Calculated properties

Mg2Ga3AlO8 (space group C2/m), neutral gallium vacancy (6-fold site), 28 atoms per supercell, pure elements as reference
functional: MACE-MPA-0+D3(BJ) (machine-learned potential)
formation energy: 9.1 eV

Mg6RhAg2 (space group P-3m1), (0001) surface, 8.7 Å film
functional: r²SCAN+SOC
electron work function: 3.0 eV

Ga3Al2BAs6 (space group P3m1), neutral boron on the gallium site (site 1 of 3), 48 atoms per supercell, pure elements as reference
functional: DFT (PBEsol)
formation energy: 1.4 eV

W2TiSiC4 (space group P3m1), (11-20) surface, 6.4 Å film
functional: DFT-LDA
remark: doubtful: the cells may differ in a second way, such as a distortion that only some of them made, so their differences needn't come from the stated change
electron work function: 4.7 eV